DFT results

a free-standing (110) film of 5 cation layers cut from polar orthorhombic (Pca21) ZrO2, polar axis c, bare
functional: r2SCAN+rVV10
remark: the same calculation in HSE06 missed its lab check; the k-mesh can miss a band edge
bulk-referenced ionization potential on the side with the higher vacuum level: 6.23 eV
bulk-based ionization potential (IP) of the surface with lower E_vac: 6.11 eV